1. amorphous In-Ga-Zn oxide (In:Ga:Zn = 2:3:1), O atom (bonded to 1 In and 2 Ga; 2.48 Å from the defect) at an O vacancy (charge 0; the missing O was bonded to 2 In and 1 Ga; nearest metals In at 2.2 Å, In at 2.3 Å, Ga at 2.9 Å, In at 3.0 Å and Zn at 3.4 Å): r²SCAN (remark: not checked against measurements; a learned potential made the glass; it may ionize in a larger cell; with the core hole its sign may differ) O 1s XPS binding energy shift (initial-state approximation) referenced to the mean of all O sites in the defect-free film 0.02 eV, O 1s binding energy shift in the initial-state approximation, relative to the same atom without the defect -0.01 eV
2. a-InGaZnO4 at a low density of 5.53 g/cm³, O atom (bonded to 2 In and 1 Ga; 3.84 Å from the defect) at an O vacancy (charge 0; the missing O was bonded to 4 In; nearest metals In at 2.0 Å, In at 2.1 Å, In at 2.5 Å, In at 2.5 Å and Ga at 3.5 Å): r²SCAN (remark: not checked against measurements; a learned potential made the glass; with the core hole its sign may differ) O 1s XPS binding energy shift (initial-state approximation) referenced to the mean of all O sites in the defect-free film 0.18 eV, O 1s binding energy shift in the initial-state approximation, relative to the same atom without the defect -0.21 eV